Within DFT-HSE06, near-interface V_N in a SiO2/Si3N4 stack (0.7 Å into the amorphous Si3N4 from interface 1, at a site bonded to 3 Si) (remark: one site in one model; a metastable level; this method missed its lab check; includes rebonding) is found to have a vertical CTL (0 → -1) referenced to the VBM of a-Si3N4 of 3.94 eV, a relaxation energy after the vertical transition from charge 0 to -1 of 1.16 eV, a vertical CTL (-1 → 0) referenced to the VBM of a-Si3N4 of 1.60 eV, a relaxation energy after the vertical transition from charge -1 to 0 of 1.18 eV and a ΔQ = (Σ m_i ΔR_i²)^½ between charge states 0 and -1 of 3.4 amu^½ Å.